When orthorhombic MgCdZn2O4 (magnesium cadmium zinc oxide) in Amm2, orthorhombic ((001) biaxial strain, ε = -1.2%) is calculated with MS2, the me* is 0.18 mₑ.
We ran PBE on tetragonal SnSi4C5 in I-4m2, tetragonal and found that its a-axis lattice constant is 3.188 Å, its lattice constant c is 22.70 Å, its crystallographic density Dx is 4.192 g cm⁻³, its ⟨dNN⟩ is 1.934 Å, its minimum distance from C to its nearest neighbors is 1.899 Å and its largest C–ligand distance in the first coordination shell is 2.135 Å.
When tetragonal MgLaYO4 (magnesium lanthanum yttrium oxide) in I4mm, tetragonal (lattice parameters set to MgLaScO4 values) is calculated with r2SCAN, the theoretical Eg (direct) is 3.402 eV.
When monoclinic Sr4Cd4Pb3Te3 (strontium cadmium lead telluride) in Cm, monoclinic is calculated with PBE, the cell volume per atom is 34.1 Å³ per atom.
We ran PBE0@PBE on tetragonal NaAgO (sodium silver oxide) in I4/mmm, tetragonal (input structure in space group I4/mmm) and found that its theoretical E_gap is 3.14 eV.
When monoclinic Ge2Sn3SiN8 in Pm, monoclinic (+1.5% biaxial (100) strain at constant perpendicular cell length) is calculated with PBE, the theoretical E_gap is 0.61 eV.
When monoclinic Fe-Co compound Fe7Co in P2/m, monoclinic is calculated with PBEsol, the DOS near EF (about ±0.2 eV) is 0.895 states/eV per atom, the spin polarisation of the electronic states near the Fermi level is 27.05 % and the highest spin moment of any atom is 2.361 Bohr magnetons.
As measured, Si0.5Ge0.5 (alloy, amorphous) has an optical gap of 1.43 eV (film, hydrogenated a-Si,Ge:H, about 50 at.% Ge, magnetron sputtered, Tauc plot). We ran PBE0@PBE on zinc blende SiGe ((110) biaxial strain, ε = +0.8%) and found that its theoretical E_gap is 1.62 eV.